DFT results

Calculations on the (110) surface plane of TiCoAgAl intermetallic (No. 99) (4.0 Å film) with r²SCAN (remark: doubtful) yield a DOS near EF (about ±0.2 eV) of 0.830 states/eV per atom. Calculations on Sc2Ti6As3P (No. 38) with PET-OMAD-S (machine-learned potential) yield a volume per atom of 16.1 Å³ per atom. With r²SCAN, we obtain for the (101) surface of Fe5Co3Pd2 (P4/mmm) (8.1 Å film) a surface energy per unit area of 2.39 J m-2. With DFT-LDA, we obtain for Ge_Ga (12-fold site) in SrCoGa5 intermetallic (No. 123) (1 in 20) a DOS near EF (about ±0.4 eV) of 0.410 states/eV per atom. Calculations on V_Zn⁰ (next to 12 Ni and 4 Zn) in ZrNi8Zn3 intermetallic (No. 156) (36-atom cell) with HSE12s yield a DOS near EF (about ±0.4 eV) of 0.566 states/eV per atom. With HISS, we obtain for NbFe intermetallic (No. 221) a DOS near EF (about ±0.4 eV) of 0.490 states/eV per atom, a spin polarization around the Fermi energy of 36.03 % and a maximum site-projected spin moment of 2.784 μ_B. With GGA-PBEsol, we obtain for In_Rh⁰ in SrRhZnIn intermetallic (No. 160) (32-atom cell, from the pure elements) (remark: doubtful) a formation energy of 0.62 eV. With HSE, we obtain for V_Rb⁰ in RbK2Cu3As2 (rubidium potassium copper arsenide) (No. 166) (32-atom cell, from the pure elements) (remark: doubtful: it includes the strain energy of another functional's geometry) a formation energy of 2.01 eV. Calculations on the (110) surface plane of MgTaIrZn intermetallic (No. 216) (17.7 Å film) with GGA-PBEsol yield a workfunction of 4.41 eV. With r²SCAN, we obtain for Ge substituting for Te in kotulskite (PdTe) (P63/mmc) (1 in 16) a DOS near EF (about ±0.4 eV) of 0.504 states/eV per atom. With GGA-PBEsol, we obtain for YSc2InN4 (yttrium scandium indium nitride) (No. 74) a transverse sound velocity vt of the polycrystalline aggregate of 4.616 km/s and a Debye temperature from elastic constants of 659.1 K. Calculations on VSiGe (P3212) with RPA@r²SCAN yield a formation energy referenced to the P6222 phases of VSi2 and VGe2 of 28.53 meV/atom. Calculations on Ti3Pd2PtGe2Si (Amm2) with r²SCAN yield a formation energy from the elements of -0.82 eV/atom. With r²SCAN, we obtain for the (001) surface plane of lanthanum diselenide (LaSe2) (No. 14) (4.2 Å film) a surface energy per unit area of 0.47 J m-2. Calculations on Ni_Pd (next to 8 Pd, 2 Pt and 2 Rh) in RhPtPd6 intermetallic (No. 123) (1 in 24) with r²SCAN (remark: doubtful) yield a net spin magnetic moment per cell of 15.98 μ_B. Calculations on As_Si in Ti3FeAl3Si2 (titanium iron aluminum silicide) (No. 157) (1 in 6) with LAK yield a DOS near EF (about ±0.4 eV) of 0.686 states/eV per atom. Calculations on a neutral Sn vacancy (site 2 of 3) in Sr2Zn5Sn3 (P4mm) (30-atom cell) with r²SCAN yield a mean outward NN displacement Δr around the defect of -0.299 Å and a maximum host-atom displacement of 0.327 Å. With optB86b-vdW, we obtain for W_Sc in zircon-type scandium orthovanadate (No. 141) (1 in 6) (remark: doubtful: the moment doesn't fit the electron count, so bands are partly filled on this k-mesh) a net spin magnetic moment per cell of 2.823 μ_B and a maximum site-projected spin moment of 0.949 μ_B. With r²SCAN+D3(BJ), we obtain for V_Cu⁰ in Ag4CuIn intermetallic (No. 123) (24-atom cell) a DOS near EF (about ±0.4 eV) of 0.293 states/eV per atom. Calculations on Sb substituting for Hg in AgHg2AlS4 (I-42m) (1 in 8) with r²SCAN+rVV10 yield a substitutional energy of 1.91 eV. With GGA-PBEsol, we obtain for Bi_Si (next to 1 Ir, 4 Ni and 4 Pd) in IrPdNi2Si2 (iridium palladium nickel silicide) (No. 99) (1 in 8) a substitutional energy of 3.11 eV. Calculations on Hf2As (hafnium arsenide) (No. 189) with r²SCAN yield a formation energy from the elements of -0.81 eV/atom. With WC, we obtain for Cu_W⁰ (12-fold site) in W2RuCuAl4 intermetallic (No. 25) (32-atom cell) a DOS near EF (about ±0.4 eV) of 0.506 states/eV per atom. With GGA-PBEsol, we obtain for the (100) surface plane of U2Fe2Sn intermetallic (No. 127) (10.8 Å film) a DOS near EF (about ±0.2 eV) of 1.552 states/eV per atom.